Simulation summary

* V_O with added F near the a-ZrO₂/a-SiO₂ interface, 0.3 Å into the amorphous ZrO2 from interface 1: HSE06 (remark: one site in one model) net magnetic moment (spin only) in charge state +1 0.00 Bohr magnetons, minimum bond length at the F atom (F–Si bond), charge state +1 1.627 Å, IAO partial charge on F (charge state +1) -0.51 e
* second intermediate in the aqueous cleavage of the Si-Si bond of Si(OH)3-Si(SiH3)2GeH3 (a cluster model of SiGe) by water, 3 further explicit waters, in pure water, associative path; at this point: with the bond broken and a new group on the center: B3LYP-D4/C-PCM internuclear distance of the scissile Si–Si bond to the leaving group 4.128 Å
* Ir(CH₂CHCH₂)_ads → Ir_ads + CH₂CHCH₂_ads on iridium (100): harmonic transition-state theory on RPBE//rev-vdW-DF2 (remark: an earlier saddle may be higher) log10(k_1/s⁻¹), forward step, T = 200 °C 6.4, log10(k_1/s⁻¹), forward step, T = 300 °C 7.5, log10(k_1/s⁻¹), forward step, T = 400 °C 8.3, base-10 logarithm of the per-site reverse rate constant in s⁻¹ at 300 °C and unit coverages 7.9
* wurtzite AlN (P6₃mc), Si_Al–Vac_Al, charge -1, spin 1/2, about C1 symmetry, nucleus: Si with 4 N at 1.68 to 1.81 Å, part of the defect, 5.02 Å from the atom with the most spin: r²SCAN on HSE06 geometries (remark: the isotropic part lacks core polarization) ²⁹Si isotropic hf coupling (A_xx + A_yy + A_zz)/3 -0.59 MHz, anisotropic part b of the silicon-29 hyperfine interaction (where A∥ = a + 2b) -0.15 MHz
* fluorinated β-Ga₂O₃(010) with 11.6 F/nm², ligand transfer F* + AlH(CH3)2 → H* + AlF(CH3)2, which hands H to a top Ga atom (originally bonded to 3 F and 2 O), 1.37 nm² cell: RPBE//r²SCAN+rVV10 (remark: r2SCAN+rVV10 missed its lab check on barriers; a lower path may exist; a more strongly bound state lies off this path; the surface is metastable, as it has a lower form) overall activation barrier including product desorption (maximum energy increase from any state to a subsequent one) 0.48 eV
* alpha-cristobalite SiO₂ (101) surface carrying 4.9 × 10¹⁴ single silanols/cm², band of the Si-O stretch of OH bonded to Hf and Si (mixed with the motion of the slab's own bonds; bend of OH bonded to Si; 2 modes per cell) at the reacting site after the step O-HfCl3* + N2H4 → O-HfCl2(NHNH2)* + HCl (earlier: HfCl4 binds at O-H and loses Cl as HCl), 1.6 nm² cell: r²SCAN+rVV10 (remark: the product may have lower forms) bond length averaged over the stretching bonds 1.670 Å, longitudinal Cartesian force constant between the bonded atoms 19.5 eV/Å²
* ordered Hf₀.₅Zr₀.₅O₂ (Pc), point defect Sb_Hf, net spin 1 μB at charge -2 and 0 μB at charge -3, in a metastable form at charge -2: r²SCAN (remark: one charge is never the lowest (negative U); the same atoms are lower as another defect; this method missed its lab check) triple acceptor level (3-/2-) above E_v 3.69 eV, triple acceptor level (3-/2-) below E_c 0.78 eV
* clean InAs (110), reaction In(CH3)3(g) → In(CH3)2* + CH3* (dissociative adsorption; In(CH3)2 goes to the As atom and CH3 to the In atom) at two bonded surface atoms (bare In and bare As), 1.57 nm² cell: r²SCAN+rVV10 (remark: not checked against measurements) precursor-state adsorption energy before reaction (negative = bound) -1.26 eV, reaction energy relative to the separated reactants -1.51 eV
* gas-phase reaction GaMe2(NiPr2) → GaMe2(NHiPr) + propene: PBE0-D3(BJ) (remark: not checked against measurements) activation entropy ΔS‡ at T = 298 K and p = 1 bar for a single step 7 J/(mol K)
* H loss from SiH₂Cl₂* to give SiHCl₂* and H* on the Si-terminated (110) facet of Mo₃Si already carrying 5.9 I adatoms per nm², 1.35 nm² cell: harmonic transition-state theory on rev-vdW-DF2 (remark: this method missed its lab check on clean surfaces' barriers; any barrier to entering the layer is left out) base-10 logarithm of the reaction probability per incident gas molecule at 300 °C, if not blocked by the layer -10.6
* IrO₂ (P4₂/mnm), vacancy-mediated Sn diffusion, on Ir's site, paired with a vacancy of Ir, rich limits set by the pure elements or spontaneous vacancies, ignoring other compounds: r²SCAN (remark: this method missed its lab check; a structure wasn't relaxed in its final electronic state; diffusion in real samples may be far faster) activation energy of diffusion with equilibrium vacancies, Ir-rich 8.80 eV, activation energy of diffusion with equilibrium vacancies, O-rich 5.95 eV
* Ag/V(110), single adatom at a close-packed step: transition-state theory on PBEsol (remark: the same calculation in r2SCAN+rVV10 missed its lab check on barriers) intralayer hop rate per path on the terrace, 25 °C 3.7e+08 s⁻¹, intralayer hop rate per path on the terrace, 100 °C 1.9e+09 s⁻¹, intralayer hop rate per path on the terrace, 250 °C 1.2e+10 s⁻¹, intralayer hop rate per path on the terrace, 400 °C 3.3e+10 s⁻¹
* baddeleyite-type HfO₂, Vac_O–Hᵢ, on the O site with 3 Hf neighbours at a mean 2.08 Å, net spin 1 μB at charge 0 and 0 μB at charge -1, in a metastable form at charge -1: r²SCAN (remark: one charge is never the lowest (negative U)) mass-weighted displacement ΔQ between charge states 0 and -1 4.72 amu^½ Å, maximum displacement of any atom between the q = 0 and q = -1 geometries 1.53 Å
* Ag (Fm-3m), interstitial N at the coherent twin boundary on (111): PBEsol on rescaled r²SCAN geometries (VASP) (remark: not checked against measurements) defect–fault interaction energy at the energetically preferred fault site, negative if attractive -0.118 eV
* SiH₃N(CH₃)₂* → N(CH₃)₂* + SiH₃* on C54-TiSi₂(111) (Si-terminated) with 13.2 F/nm² preadsorbed, 1.36 nm² cell: rev-vdW-DF2 (remark: this method missed its lab check on clean surfaces' barriers; the layer has a lower arrangement that the search missed; the barrier may be too high, as the path starts above the reactants' lowest state; the surface itself rearranges; counts from the reactant's rearranged layer; the top may be too high, as its layer is in a higher form than the reactant's; the search may have missed a lower arrangement of the layer; may include a further rebuilding of the surface; the layer is metastable; any barrier to entering the layer is left out) transition-state energy relative to the gas-phase reactant 0.09 eV
* reaction HfCp2* → Hf(cyclo[CCHCHCHCH])(Cp)* + H* on Si-terminated HfSi(210) (axes b < c < a): rev-vdW-DF2 (remark: this method missed its lab check) activation energy from the adsorbed reactant 0.44 eV
* polar Pca2₁ phase of ZrO₂ with 12.5 cat.% La and 6.25 cat.% W, stress-free, one quasi-random Zr26La4W2O64 cell, uniform polarization reversal with oxygen crossing the cation planes, through Pbcm: HSE06 on r²SCAN+rVV10 geometries (remark: not checked against measurements) activation barrier for ferroelectric switching 170.9 meV per formula unit
* ZrC (Fm3̄m), in shear on (111) along [11-2], other stresses relaxed: r²SCAN (remark: not checked against measurements; approximate; only a few wavevectors were tested) σ_true at first loss of stability (by phonon softening) 28.5 GPa, γ_eng at first instability 16.5 %
* diamond-cubic Ge (Fd-3m), C on Ge's site next to S on Ge's site, at the measured lattice, charge +1, spin 1/2, about C3v symmetry, nucleus: Ge with 4 Ge at 2.45 Å, 5.76 Å from the atom with the most spin, mean of 3 alike: HSE06 N↑ − N↓ in the atom's Voronoi cell 0.015 electrons, s-projected spin magnetization within the atom's PAW sphere 0.001 electrons, spin-up minus spin-down p occupation in the atom's PAW sphere 0.008 electrons
* Cu (Fm3̄m), substitutional Co-F pair (both on Cu sites), 108-site supercell, 2.12 Å apart, on lattice sites 2.53 Å apart, sharing 2 host neighbours: r²SCAN shortest fluorine-copper distance 2.25 Å, displacement of F from the ideal lattice site 0.57 Å
* gas-phase ligand exchange between RuH₂Cl₂ and SiH₄ to form RuH₃Cl and SiH₃Cl: CCSD(T)//ωB97X-D3(BJ) (remark: not checked against measurements; DFT didn't confirm the whole path; its basis overbinds saddles with such heavy atoms, so the barrier is probably too low) enthalpy change at 298 K from the separated reactants to the singlet activated complex of step 2 of 2 11.5 kJ mol⁻¹
* Rh at the Σ17 (530)[001] symmetric tilt grain boundary in bcc Mo, one solute atom per 0.87 nm²: PBEsol (remark: only its sign in r2SCAN was checked against measurements) Rice-Wang embrittlement energy per solute atom, signed negative for embrittlers and positive for cohesion enhancers, solute at its lowest-energy site on either fracture surface -0.15 eV
* LaF₃(0001), ligand transfer F* + MoO2Cl2 → Cl* + MoO2FCl, which hands Cl to a top La atom (originally bonded to 9 F), 1.33 nm² cell: RPBE//r²SCAN+rVV10 (remark: not checked against measurements) adsorption energy of the unreacted molecule (negative = exothermic) 0.09 eV
* NiSi (Pnma), cadmium impurity atoms dissolved, rich limits set by the pure elements or spontaneous vacancies, ignoring other compounds: r²SCAN (remark: this method missed its lab check; this route is in doubt) equilibrium activation energy for diffusion by the Si vacancy mechanism, relative to its most stable site (Ni-rich limit) 2.14 eV, equilibrium activation energy Q for diffusion via Si vacancies in the Si-rich limit, measured from its lowest-energy site 3.09 eV